Computed values

the aqueous oxidation of the In-Sb bond of In(OH)2(H2O)-SbH2 (a cluster model of InSb) by Br2, 3 further explicit waters, etchant at 1 mol/L, multistep oxidation by ωB97M-V/C-PCM//B3LYP-D4 (remark: this method missed its lab check; the metal has fewer neighbors than in many solids, so may react far more easily than its film; the metal may hold too few waters; ωB97M-V's barriers on metals are below measured ones) → Gibbs energy barrier at 25 °C (largest rise from the reactants or any minimum reached first) 47.8 kJ/mol, log10 of the Eyring rate per bond in s⁻¹ (25 °C, 1 mol/L of etchant) 4.4